Formula	Space group	Theory	Largest local spin magnetic moment μ_spin [μB]
Ba4Ni5P5	Cmcm, no. 63	GGA-PBE	0.000
Mn5B3O9F	Cm, no. 8	PBE+U	4.660